Simulation summary

Formula; Space group; System; experiment; Method; Calculated band gap [eV]
rhombohedral GeTe; -; P = 2 GPa; GeTe (R3m) at ambient pressure: optical gap 0.8 eV (crystalline, approximate absorption edge, probably Burstein-shifted above the true gap); DFT-PBE; 0.44
ordered Hg0.5Zn0.5Se; R3m; -; -; r2SCANh; 0.79
ordered CdTe0.25S0.75; P-43m; uniaxial strain ∥ [111]: +2.4%, transverse dimensions constant; -; PBE+D3(BJ); 0.66
TiSiO4; Cmmm; under uniaxial strain of -1.5% in the [100] direction; -; DFT-PBEsol; 0.88